| compound | system | functional | remark | thermodynamic charge transition level ε(+2/+1) referenced to the GaN valence band maximum [eV] | energy from the +2/+1 defect transition level up to the GaN CBM [eV] | ε(+2/+1) − E_VBM, a-SiO2 [eV] | Ec − E(+2/+1), amorphous SiO2 [eV] |
|---|---|---|---|---|---|---|---|
| interstitial O near SiO2-covered polar faces of GaN | 0.2 Å into the GaN from interface 1, the Ga face, (0001), of GaN against SiO2, bonded to 2 Ga + 1 N at charge +2, bonded to 3 Ga at charge -2 | HSE06 | one site in one model; one charge is only metastable; this method missed its lab check | -0.39 | 3.60 | 0.65 | 6.83 |